With GGA-PBEsol, we obtain for rock-salt Ga$_{0.75}$Sc$_{0.25}$N doped with 12.5 at.% Lu (cation basis) (stress-free, one quasi-random Ga30Sc12Lu6N48 cell) (remark: the same calculation in r2SCAN+rVV10 missed its lab check) an energy difference from the wurtzite phase, E − E$_{wurtzite}$ of 309.6 meV per formula unit.

Calculations on the etch step (*N)2SiF2 + H(g) → (*N)SiHF2 + *N• (H• breaking the Si-N back bond, from the Si side; once the site has reacted with 1 HF; the site also has a dative bond to *NH2) on Si$_{3}$N$_{4}$(0001) (β phase) covered by NH$_{2}$ at 6.0 per nm² and NH at 6.0 per nm² (1.50 nm² cell) with rev-vdW-DF2//r2SCAN+rVV10 (remark: not checked against measurements; other bonds change too) yield an energy change of reaction from isolated reactants to product, best site found of -0.07 eV.

With HSE06, we obtain for wurtzite AlN with Sr on 8.33% of the cation sites and Sn on 8.33% of the cation sites (stress-free, one quasi-random Al40Sr4Sn4N48 cell, single domain) (remark: not checked against measurements) a stiffness coefficient C11 of 325 GPa, a stiffness coefficient C12 of 127 GPa, a stiffness coefficient C13 of 107 GPa, a stiffness coefficient C33 of 314 GPa and a stiffness coefficient C44 of 96 GPa.

Calculations on e + Ru(C$_{2}$H$_{4}$)(CO)$_{3}$ → C$_{2}$H$_{4}$ + Ru(CO)$_{3}$+ + 2e (dissociative ionization, gas phase) with B2GP-PLYP-D3(BJ)//ωB97X-D3(BJ) (remark: not checked against measurements) yield a thermodynamic energy threshold E$_{thr}$ at 0 K of 9.40 eV.